DFT results

r²SCAN on HSE06 geometries predicts that Cr_Al in sapphire (Al2O3) (charge 0, spin 3/2, about C3 symmetry, nucleus: Al with 6 O at 1.85 to 1.98 Å, 3.53 Å from the atom with the most spin, mean of 3 alike) has a ²⁷Al quadrupolar coupling constant of 2.13 MHz and a net spin within the atom's Voronoi cell of 0.003 electrons.
PBEsol on HSE06 geometries gives Al_N in AlN (charge +3, spin 1/2, about C1 symmetry, nucleus: Al with 3 N at 1.83 to 1.87 Å and 1 Al at 2.54 Å, 2.54 Å from the atom with the most spin) (remark: this charge is never the stable one) a ²⁷Al quadrupolar coupling constant of 13.9 MHz and a net spin within the atom's Voronoi cell of 0.096 electrons.